Computed values

- free-standing (-111) slab of monoclinic (P21/c) Hf0.5Zr0.5O2 with 6 cation layers, layer-ordered Hf/Zr, no adsorbates, 2 Sc on Hf sites with 1 O vacancy per 44 Å² cell, dopants in the middle layers: one-shot HSE06 on r2SCAN+rVV10 orbitals and geometries (remark: not checked against measurements) E_sol, Sc from bixbyite Sc2O3, monoclinic HfO2 given off 0.710 eV per Sc